{"formula": "PdAu₂F₈", "sg": "No. 14", "xc": "r2SCAN", "hole effective mass at 18° from the c axis [m₀]": 24}
{"formula": "GdZrF7", "sg": "P21", "xc": "r2SCAN", "mh* along b [m₀]": 22}
{"formula": "monoclinic double perovskite Sr₂CrSbO₆", "sg": "No. 12", "xc": "r²SCAN+U", "hole effective mass at 5° from the normal to the bc plane [m₀]": 2.2, "hole effective mass at 5° from the c axis [m₀]": 4.5, "mh* along b [m₀]": 4.5}
{"formula": "Ca₂RhVO₆", "sg": "No. 14", "xc": "r2SCAN", "hole effective mass at 14° from the c axis [m₀]": 3.2, "mh* along b [m₀]": 3.9, "hole effective mass at 14° from the normal to the bc plane [m₀]": 4.0}
{"formula": "CuAuSe₂S₂", "sg": "No. 11", "xc": "r2SCAN", "hole effective mass mh* at 4° to the [101̄] axis [m₀]": 0.58, "mh* along b [m₀]": 1.1, "hole effective mass at 25° from the normal to the bc plane [m₀]": 1.3}
{"formula": "Ba2AuScO4", "sg": "P4/mmm", "xc": "r2SCAN", "ab-plane hole mass [m₀]": 2.8, "mh* (∥ c) [m₀]": 1.1}
{"formula": "ameghinite (NaB₃O₃(OH)₄)", "xc": "r2SCAN", "hole effective mass mh* at 23° to the [101̄] axis [m₀]": 9.8, "hole effective mass mh* at 30° to the [101] axis [m₀]": 38}
{"formula": "Cs₃OF", "sg": "No. 11", "xc": "r²SCAN+rVV10", "mh* along b [m₀]": 3.5, "mh* along a [m₀]": 4.2, "mh* (∥ c) [m₀]": 47}
{"formula": "CsCr(AsO₄)₂", "sg": "No. 12", "xc": "r²SCAN+U", "mh* along b [m₀]": 1.5, "hole eff. mass (3° from a) [m₀]": 12, "hole effective mass mh* at 3° from the (001) normal [m₀]": 39}
{"formula": "C₁₂H₁₅ClO₃", "sg": "No. 2", "xc": "r²SCAN+rVV10", "hole effective mass mh* at 10° to the [101] axis [m₀]": 15, "hole eff. mass (29° from a) [m₀]": 27}
{"formula": "Cu(BF₄)₂", "sg": "No. 12", "xc": "r²SCAN+rVV10", "mh* (∥ c) [m₀]": 13}
{"formula": "Na₂Li₂TcO₄", "sg": "No. 12", "xc": "r2SCAN", "hole effective mass mh* at 18° to the [101] axis [m₀]": 12}
{"formula": "Y₃CuSnS₇", "sg": "No. 173", "xc": "r2SCAN", "ab-plane hole mass [m₀]": 1.1, "mh* (∥ c) [m₀]": 2.9}
{"formula": "RbAg₂PSe₄", "sg": "No. 23", "xc": "r²SCAN+rVV10", "mh* along a [m₀]": 0.35, "mh* along b [m₀]": 0.36, "mh* (∥ c) [m₀]": 0.50}
{"formula": "Cu₂MnO₄", "sg": "No. 141", "xc": "r²SCAN+U", "ab-plane hole mass [m₀]": 14, "mh* (∥ c) [m₀]": 3.4}
{"formula": "C₁₃H₁₈BrNO₂S", "sg": "No. 2", "xc": "r²SCAN+rVV10", "hole effective mass mh* at 14° to the [101] axis [m₀]": 12, "hole mass 15° off the (010) normal [m₀]": 17}